Calculated properties

compound, symmetry, system, method, remark, result, measured
CuCNTe, R3m, -, DFT-PBEsol, -, ε(0) 6.1, -
GeSn4C, Cm, -, DFT (r2SCAN), -, "near-Fermi-level density of states (DOS, window half-width ≈ 0.2 eV) 0.124 states/eV per atom", -
beta-Cr2N, P-31m, -, hybrid DFT (HSE06), without LO-TO splitting, top zone-centre optical mode 683 cm-1, -
TiIrRhIn, I-4m2, -0.5% biaxial strain parallel to (001), DFT (r2SCAN), without LO-TO splitting, top zone-centre optical mode 246 cm-1, -
2H-BaNiO3, P6_3/mmc, uniaxial strain ε = -1% along [0001], SevenNet-0 (machine-learned potential), -, strain energy 0.755 meV atom⁻¹; stress along the uniaxial loading direction (positive for tension) -1.768 GPa, -
CaSn3Se4, Pm-3m, -, DFT-PBEsol, -, formation energy -0.83 eV per atom, -
In2GaAl3Sb6, P-4m2, -, M06-2X, -, calculated VBM–CBM gap 3.17 eV, -
cubic Ca2Sn, Fm-3m, -, hybrid DFT (HSE06), -, lowest ω_opt(Γ) (< 0 if imaginary) 146.8 cm-1, -
Ti2ZnN, P63/mmc, -, DFT (r2SCAN), -, "near-Fermi-level density of states (DOS, window half-width ≈ 0.2 eV) 0.489 states/eV per atom", -
AgInSe2, P3m1, -, PET-OMat-S (machine-learned potential), -, K_0 41 GPa, "AgInSe2 (chalcopyrite, I-42d): bulk modulus = 42 GPa"
CV2, P-3m1, -, rVV10, -, "near-Fermi-level density of states (DOS, window half-width ≈ 0.2 eV) 0.513 states/eV per atom", -
GaAsO4, F-43m, -, r²SCANh+SOC, -, calculated VBM–CBM gap 4.71 eV, -
NaAgGa2S2Te2, C2, -, hybrid DFT (HSE06), -, calculated minimum vertical band gap 2.227 eV; reciprocal of the direction-averaged inverse hole effective mass 0.489 mₑ; G_VRH 15.62 GPa; Young's modulus E in the Hill approximation 40.82 GPa; ν (Hill average) 0.306; longitudinal wave speed c_L in a polycrystal 3.491 km/s, -
SnGe, P-3m1, -, hybrid DFT (HSE06), without LO-TO splitting, top zone-centre optical mode 244 cm-1, -
Ti2Nb3, R-3m, on the lattice of Ti2W3, hybrid DFT (HSE06), -, "near-Fermi-level density of states (DOS, window half-width ≈ 0.2 eV) 1.032 states/eV per atom", -
SbSeCl, C2/m, "+3% biaxial strain in the (100) plane, other dimensions held", PET-MAD-S 1.6+D3(BJ) (machine-learned potential), -, lowest ω_opt(Γ) (< 0 if imaginary) -26.76 cm-1, -
AgCu, P4/mmm, -, N12, -, calculated VBM–CBM gap 0.00 eV, -
Be2SnGeAs4, I-4, +1% biaxial strain parallel to (001), WC, -, "strain energy 1.544 meV atom⁻¹; average in-plane normal stress (+ tensile, − compressive) 1.224 GPa", -
Hf2V3Pt, R-3m, -, DFT-PBEsol, -, formation energy -0.46 eV per atom, -
NaH2I, P2_1/m, -, SCAN+rVV10, -, calculated VBM–CBM gap 5.20 eV, -
K2TlAsCl6, R3, -0.8% biaxial strain parallel to (11-20), hybrid DFT (HSE06), -, calculated VBM–CBM gap 3.10 eV, -
V2Rh3, Immm, at 4 GPa, DFT-PBEsol, -, "near-Fermi-level density of states (DOS, window half-width ≈ 0.2 eV) 1.050 states/eV per atom", -
Zr2SSeTe2, Pm, -, HSE06+D3(BJ), -, V/N 25.4 Å³/atom, -
ZnHg2S3, Cc, -, DFT (r2SCAN), -, CBM effective mass 0.07 mₑ, -